{"compound": "Ge solute atom at the [0001]-tilt Σ7 (213̄0) symmetric GB in hexagonal close-packed Ru", "system": "one solute atom per 0.61 nm²", "method": "DFT (r2SCAN)", "remark": "not checked against measurements; the host has moments that may be an artifact", "surface binding energy of the solute relative to a substitutional site in bulk Ru, negative for binding, at the most stable site on either fracture surface [eV]": -2.40}
{"compound": "Zn at the Ru(0001)/TiN(111) coincidence interface with N-terminated TiN", "system": "one solute atom per 1.01 nm², matched at 16:13 surface cells, rotated by 13.9°, TiN strained by 0.3% and 0.3%", "method": "DFT (r2SCAN)", "remark": "not checked against measurements; an idealized interface, with no sites tried inside the TiN", "E_seg,FS (solute, bulk Ru substitutional site to Ru fracture surface, negative if bound) [eV]": -1.22}